Simulation summary

Experiment gives MoSe2 (P63/mmc) a band gap of 1.09 eV (indirect). At the HISS level, 2H-MoSe2 (after r2SCAN+rVV10 structural relaxation) shows a theoretical band gap of 1.5 eV.